ScPt5Si (P4/mmm) / DFT-r2SCAN / magnetic moment: 0.0 μB/atom
Sr2Ho3Ir4Ge4Si6 (P4/mbm) / DFT-r2SCAN (remark: 4f moments left out) / magnetic moment: 0.0 μB/atom
ZrNi4Zn (F-43m) / DFT-r2SCAN / magnetic moment: 0.0 μB/atom
NaLaZr2O6 (Pmc21) / DFT-r2SCAN / magnetic moment: 0.0 μB/atom
KBa3BiTe2 (Cc) / DFT-r2SCAN / magnetic moment: 0.0 μB/atom
Sc2HfCO2 (P63/mmc) / DFT-r2SCAN / magnetic moment: 0.0 μB/atom
Hf7Ti2Ge2N8 (P-6m2) / DFT-r2SCAN / magnetic moment: 0.0 μB/atom
HfZr2N (Cmc21) / DFT-r2SCAN / magnetic moment: 0.0 μB/atom
Cu15Al16RhTe16S16 (P1) / B3LYP (remark: the magnetic order is undecided) / magnetic moment: 0.0 μB/atom
KSc9Zr4O2 (P-6m2) / DFT-r2SCAN (remark: the magnetic order is undecided) / magnetic moment: 0.2 μB/atom
Ba2Be2ZrO6 (C2/m) / DFT-r2SCAN / magnetic moment: 0.0 μB/atom
CsCo3Ge4 (R-3m) / r2SCAN+rVV10 / magnetic moment: 0.0 μB/atom
AgPt3F16 (P-1) / DFT-r2SCAN (remark: the magnetic order is undecided) / magnetic moment: 0.1 μB/atom
CuCoAl2O6 (R3) / r2SCAN+U / magnetic moment: 0.0 μB/atom
KScTe2 (I4/mcm) / DFT-r2SCAN / magnetic moment: 0.0 μB/atom
Sc2TaPd9 (P4/mmm) / DFT-r2SCAN / magnetic moment: 0.0 μB/atom
Hf3NbSi6As2 (C2/m) / DFT-r2SCAN / magnetic moment: 0.0 μB/atom
Al3V3O8 (R3m) / DFT-r2SCAN / magnetic moment: 0.0 μB/atom
SbB5As4O20 (I-4) / DFT-r2SCAN / magnetic moment: 0.0 μB/atom
Hf4In3C2 (P63/mmc) / DFT-r2SCAN / magnetic moment: 0.0 μB/atom
ReFeB4 (Pmma) / DFT-PBEsol / magnetic moment: 0.0 μB/atom
PtVO4 (I41md) / DFT-r2SCAN / magnetic moment: 0.0 μB/atom
lanthanum(II) bromide (P-3m1) / r2SCAN+D4 / magnetic moment: 0.0 μB/atom
Y2AlRh2F15 (R-3c) / DFT-r2SCAN / magnetic moment: 0.0 μB/atom